Compound	Space group	System	Functional	Remark	Formation energy [eV/atom]	expt.
Co3NiO8	R-3m	-	rVV10	-	-0.99	-
VIn₄	Im-3m, No. 229	-	r²SCAN	-	-0.02	-
NaLiB₁₂C₂	Pm, No. 6	-	GGA-PBEsol	-	-0.16	-
Ca4Pd3PtIn2	P1	-	HSE06	-	-0.86	-
Ti₃GeC	Cmcm, No. 63	-	r2SCAN+SOC	-	-0.89	-
Cs₄CrS₄	I-42m, No. 121	-	r²SCAN	-	-1.23	-
HfSnSSe₃	Pm, No. 6	nanosheet, 1 monolayer	HSE06+D3(BJ)	doubtful: it includes the strain energy of another functional's geometry	-0.86	-
Sn3P4	R-3m	-	r2SCAN+D3(BJ)-ATM	-	0.03	-
12H polytype of cadmium diiodide	P-3m1, No. 164	-	vdW-DF-cx	doubtful: it includes the strain energy of another functional's geometry	-0.87	CdI2 (phase not stated): formation enthalpy -48 kcal/mol (298 K)
Ti₂TaW₂Mo₄	C2/m, No. 12	-	r²SCAN	-	-0.12	-
Cu₂CdGeSeTe₃	Cm, No. 8	-	N12	doubtful: it includes the strain energy of another functional's geometry	-0.18	-
TiRuPtAl	P4mm	-	GGA-PBEsol	-	-0.88	-
Hf₃ZrN₃	R3m, No. 160	-	HSE06	doubtful: it includes the strain energy of another functional's geometry	-1.55	-
TaSn₄S₅Se₅	Cm, No. 8	nanosheet, 1 monolayer	HSE06+D3(BJ)	doubtful: it includes the strain energy of another functional's geometry	-0.47	-
In₄Sb₄Se₃S	Cm, No. 8	-	r2SCAN+rVV10	doubtful: it includes the strain energy of another functional's geometry	-0.42	-
ZrPtGa₂	Pnma, No. 62	-	vdW-DF3-opt2	doubtful: it includes the strain energy of another functional's geometry	-0.77	-
Rh₃NiPt₃	Cmcm, No. 63	-	GGA-PBEsol	-	-0.02	-
Ba2MgZnGe2	C2/m	-	HSE06	doubtful: it includes the strain energy of another functional's geometry	-0.52	-
Hg5SeTe4	Cm	-	GGA-PBEsol	doubtful: it relaxed to a cell whose proportions differ from the given one's by over 8%	-0.15	-
Mg₃Au₂In	P4/mmm, No. 123	-	PET-MAD-S 1.6 (machine-learned potential)	-	-0.46	-
TlCrO2Cl2	Pmm2	-	LDA	-	-1.28	-
ZrTiN	Pmn2₁, No. 31	-	MACE-MPA-0 (machine-learned potential)	-	-1.24	-
Fe₅Ag₃PtNi	Pmm2, No. 25	-	GGA-PBEsol	-	0.23	-
Co₄PtNi₁₅	P4/mmm, No. 123	-	rMS-RPBEl	doubtful: it includes the strain energy of another functional's geometry	-0.02	-